Calculated properties

| compound | symmetry | system | theory | remark | result |
|---|---|---|---|---|---|
| ScZrPt2 | P-3m1 | wavelength: 633, thickness: 10 | PBEsol, for the best-conducting or the mean polarisation | above a zero of ε1 at 2.63 eV that is too damped to count | energy of the lowest plasmon for the best-conducting or the mean polarisation 12.52 eV |
| Cs$_{2}$SrCdBr$_{6}$ | I4/m | - | r2SCAN+rVV10 | - | volume 36.5 Å³/atom |
| CsTaB$_{2}$O$_{6}$ | Cm | - | HSE06 hybrid DFT | - | theoretical least direct gap 5.34 eV; theoretical band gap with spin-orbit coupling 4.88 eV |
| La$_{4}$Rh$_{3}$ | I$\bar{4}$3d | - | a learned potential, quasi-harmonic to first order, on a structure that the potential relaxed and DFT didn't | - | thermal expansion along c at 300 K by a learned potential 11.1 10⁻⁶/K |
| Ti$_{2}$TaIn | P4/mmm | - | r2SCAN meta-GGA | - | formation energy -0.18 eV/atom |
| Na$_{3}$Mg | Pm$\bar{3}$m | - | r2SCAN meta-GGA | - | volume 32.6 Å³/atom |
| β-SrBr2 | Fm-3m | - | r2SCAN, of the electrons alone | - | birefringence 0.000; refractive index 1.770 |
| TlIBr | I-4m2 | - | r2SCAN+rVV10 | - | largest atomic moment 0.06 μB; magnetisation 0.01 T; size of the spin polarisation at Fermi level 4 % |